At the r2SCAN level, ScIrGa5 (P4/mmm) shows a worst-axis ρ_0λ of 20.9 ×10⁻¹⁶ Ω m². According to r2SCAN, monoclinic ZrMn5P3 (P2_1/m, #11) has a principal EFG component V_zz at the Zr site of -2.67 ×10²¹ V/m², an asymmetry parameter of the electric field gradient at Zr of 0.10, a magnitude of C_Q(Zr) of 11.4 MHz and a highest-frequency Zr NQR line of 3.41 MHz. At the r²SCAN+rVV10 level, trigonal Ba6N3HBr2 (P-3m1, #164) shows a volume of 27 Å^3/atom. At the r2SCAN level, hexagonal HfZrBiAs (P6_3mc, #186) shows a distance between the nearest hafnium and arsenic atoms of 2.66 angstrom, a distance between the nearest zirconium and arsenic atoms of 2.69 angstrom and a distance between the nearest hafnium and bismuth atoms of 3.01 angstrom. According to r2SCAN, cubic Ti6IrPt (Pm-3, #200) has a 3d orbital population per Ti atom (occupied states) of 2.9, a DOS-weighted average of E − E_F over occupied Ti 3d states of -1.42 eV, a 5d orbital population per Ir atom (occupied states) of 7.9, a DOS-weighted average of E − E_F over occupied Ir 5d states of -3.14 eV, a 5d orbital population per Pt atom (occupied states) of 8.8 and a DOS-weighted average of E − E_F over occupied Pt 5d states of -4.15 eV. According to r²SCAN+rVV10, MgTeCl6 (C2/m) has a volume of 25 Å^3/atom. At the r2SCAN level, GaZrF5 (P21/c) shows a C11 of 43.5 GPa, a C12 of 25.1 GPa, a C13 of 25.3 GPa, a C22 of 115 GPa, a C23 of 55.4 GPa and a C33 of 126 GPa. At the r2SCAN level, rhombohedral Sr3Ag7Ga2 (R-3m, #166) shows an intraband plasma frequency of 3.52 eV, a Fermi-surface rms average of v_F of 4.38 ×10⁵ m/s, a ρ·λ of 20.6 ×10⁻¹⁶ Ω m², an ω_p,min of 3.48 eV, a maximum plasma frequency of 3.59 eV and an electrical resistivity times electron mean free path (ρ·λ) for transport along the best axis of 20.3 ×10⁻¹⁶ Ω m². At the r2SCAN level, tetragonal WPt12Zn3 (P4/mmm, #123) shows an avg. Bader charge (W) of 1.46 e, an avg. Bader charge (Pt) of -0.32 e and an avg. Bader charge (Zn) of 0.79 e. According to r2SCAN, tetragonal ordered Hf0.5Ti0.5MnIrAl (P-4m2, #115) has a 5d orbital population per Ir atom (occupied states) of 8.0, a centre of gravity of the occupied Ir 5d states with respect to the top of the valence band of -3.52 eV, a 3p orbital population per Al atom (occupied states) of 2.6 and a centre of gravity of the occupied Al 3p states with respect to the top of the valence band of -3.66 eV. At the HSE06 level, monoclinic Na2(SH)Br (P2_1/m, #11) shows a calculated smallest direct gap of 4.51 eV and a calculated E_gap with SO coupling of 4.49 eV. According to r²SCAN+rVV10 shifted to the HSE06 gap, C8H5NiS5 (P21) has a long-wavelength refractive index of 2.41, an ε_∞ of 5.80, a n at 589 nm of 3.20, an optical birefringence (λ → ∞) of 1.103, an optical anisotropy Δn (589 nm) of 3.134 and a lowest photon energy with direct absorption coefficient α_dir ≥ 1 μm⁻¹ of 1.39 eV. At the r²SCAN+rVV10 level, tetragonal La5PTe4 (I4/mmm, #139) shows a formation energy of -1.8 eV per atom. At the r²SCAN+rVV10 level, tetragonal AgGaAt4 (I-4, #82) shows a calculated smallest direct gap of 1.78 eV, a calculated E_gap with SO coupling of 0.95 eV and a calculated E_g^dir (with SOC) of 0.95 eV. At the r2SCAN level, orthorhombic Ca7GeN6 (Pbcn, #60) shows a principal EFG component V_zz at the Ge site of 1.06 ×10²¹ V/m², an asymmetry parameter of the electric field gradient at Ge of 0.89, a magnitude of C_Q(Ge) of 5.03 MHz and a highest-frequency Ge NQR line of 0.782 MHz. At the r2SCAN level, monoclinic Ba3Ir2Ga (P2_1/c, #14) shows a principal EFG component V_zz at the Ga site of -17.1 ×10²¹ V/m², an asymmetry parameter of the electric field gradient at Ga of 0.02, a magnitude of C_Q(Ga) of 70.6 MHz and a highest-frequency Ga NQR line of 35.3 MHz. At the r2SCAN level, SrRhPdSb2 (P4/nmm) shows a mean Bader atomic volume of strontium of 19.0 Å³, a mean Bader atomic volume of rhodium of 22.4 Å³, a mean Bader atomic volume of palladium of 22.0 Å³ and a mean Bader atomic volume of antimony of 25.1 Å³. According to r2SCAN, Mg6PtIn3 (Pnnm) has a distance between the nearest magnesium and platinum atoms of 2.64 angstrom and a distance between the nearest magnesium and indium atoms of 2.88 angstrom. At the r²SCAN+U level, monoclinic Ac2BiNiO6 (C2/m, #12) shows an avg. Bader charge (Bi) of 2.09 e, an avg. Bader charge (Ni) of 1.32 e, an avg. Bader charge (Ac) of 2.28 e and an avg. Bader charge (O) of -1.33 e. At the r²SCAN shifted to the HSE06 gap level, monoclinic K2GeO2S (C2/m, #12) shows a long-wavelength refractive index of 1.73, an ε_∞ of 2.98, a n at 589 nm of 1.76, an optical birefringence (λ → ∞) of 0.169, an optical anisotropy Δn (589 nm) of 0.188 and an Abbe value of 31. At the r2SCAN level, monoclinic Ta2Nb3W2 (C2/m, #12) shows a density of states at the Fermi level with spin-orbit coupling of 1.00 per eV per atom and an E_coh (SOC) of 7.07 eV per atom. At the r2SCAN level, TmNi4B (P6/mmm) shows an interband part of Im ε(ω) at a photon energy of 3 eV of 11 and an interband part of Im ε(ω) at a photon energy of 5 eV of 8.1. According to HSE06, tetragonal LaIrPtSi2 (P4/nmm, #129) has a calculated energy band gap of 0.0 eV. According to r²SCAN+rVV10, monoclinic CsCrP2Se5S2 (C2, #5) has a principal EFG component V_zz at the Cs site of 6.00 ×10²¹ V/m², an asymmetry parameter of the electric field gradient at Cs of 0.92, a magnitude of C_Q(Cs) of 0.498 MHz, a highest-frequency Cs NQR line of 0.097 MHz, a principal EFG component V_zz at the Cr site of 0.183 ×10²¹ V/m² and an asymmetry parameter of the electric field gradient at Cr of 0.17.